Calculated properties

Task: estimate the DFT (PBEsol) result for rhombohedral La2TiGaO6 (R-3, No. 148).
Answer: density 6.845 g/cm³, mean distance to the nearest neighbour 2.067 Å, lattice constant a 5.608 Å, lattice constant c 13.13 Å and mean distance from the Ga site to its 6 nearest neighbours 1.978 Å

Q: What does r2SCAN meta-GGA give for tetragonal CaCu2O4 (I4_1/a, No. 88) (-1.5% isotropic strain within the (001) plane)?
A: The lattice constant a is 5.631 Å, the lattice constant c is 9.499 Å, the density is 5.097 g/cm³, the mean distance to the nearest neighbour is 1.913 Å, the shortest distance from Ca to its first shell of neighbours is 2.417 Å and the longest distance from Ca to its first shell of neighbours is 2.424 Å.

Task: estimate the DFT (PBEsol) result for orthorhombic Zn5SeTe4 (Imm2, No. 44).
Answer: volume 26.6 Å³ per atom

Q: What does GLLB-SC give for Li2NbTaO6 (R3) (remark: doubtful)?
A: The hole mass (harmonic mean over directions) is 2.055 m_e.

Q: What does DFT (PBE) give for LiMnPO4 (Fdd2) (remark: not the ground state)?
A: The density is 3.381 g/cm³, the mean distance to the nearest neighbour is 1.705 Å, the lattice constant a is 5.787 Å, the lattice constant b is 11.25 Å, the lattice constant c is 9.462 Å and the shortest distance from Mn to another atom is 2.063 Å.
Measurements on LiMnPO4 (Pnma) find a density of 3.4 g/cm³ (theoretical (crystallographic) density).

Q: What does DFT-LDA give for Zr3Mo3GaSn (R3) (+2.25% uniaxial strain along [1-100])?
A: The density of states within about 0.2 eV of the Fermi level is 1.036 states/eV per atom, the energy relative to the unstrained cell is 2.291 meV/atom and the uniaxial stress, positive in tension is 2.725 GPa.

Q: What does PBE+D3(BJ) give for orthorhombic Al2NP (Pmn2_1, No. 31) (remark: without LO-TO splitting)?
A: The highest zone-center phonon is 629 cm⁻¹.

Task: estimate the PBE+D3(BJ) result for hexagonal SbTaSe4 (P-6m2, No. 187) (-1% isotropic strain within the (0001) plane).
Answer: theoretical band gap 0.00 eV